When P on C's site next to P on Si's site in 4H-SiC in P63mc (on the hexagonal site of C and the quasi-cubic site of Si, net spin 1 μB at charge +1 and 0 μB at charge 0) is calculated with HSE (remark: one charge is never the lowest (negative U); such values missed their lab check), the relaxation energy in charge state +1, from the equilibrium geometry of charge state 0 is 0.83 eV, the mean number of phonons emitted (Huang–Rhys factor) on relaxing in charge state +1 from the charge 0 geometry is 17, the effective phonon frequency ħΩ for charge state +1 in the +1/0 configuration coordinate diagram is 46 meV, the relaxation energy in charge state 0, from the equilibrium geometry of charge state +1 is 0.59 eV, the mean number of phonons emitted (Huang–Rhys factor) on relaxing in charge state 0 from the charge +1 geometry is 11 and the effective phonon frequency ħΩ for charge state 0 in the +1/0 configuration coordinate diagram is 47 meV.